Simulation summary

1. amorphous oxide of Ga and Zn in the atomic ratio 2:1, O atom (bonded to 2 Ga and 1 Zn; 3.08 Å from the defect) at interstitial H (charge +1; as a hydroxyl; nearest metals Ga at 2.5 Å, Zn at 2.6 Å, Ga at 3.2 Å, Zn at 3.3 Å and Ga at 3.3 Å): HSE06 on r²SCAN geometries (remark: such values missed their lab check; a learned potential made the glass; includes a lasting rearrangement of the glass) electric quadrupole coupling constant C_Q of the O-17 nucleus 6.11 MHz
2. In-Ga-Zn oxide (amorphous, 2:3:1 metal atomic ratio), O atom (bonded to 2 In and 1 Ga; 3.95 Å from the defect) at an O vacancy (charge +2; the missing O was bonded to 1 In and 2 Ga; nearest metals Ga at 1.9 Å, In at 2.0 Å, Ga at 2.2 Å, In at 2.9 Å and Ga at 3.6 Å): HSE06 on r²SCAN geometries (remark: such values missed their lab check; a learned potential made the glass; includes a lasting rearrangement of the glass) electric quadrupole coupling constant C_Q of the O-17 nucleus 3.18 MHz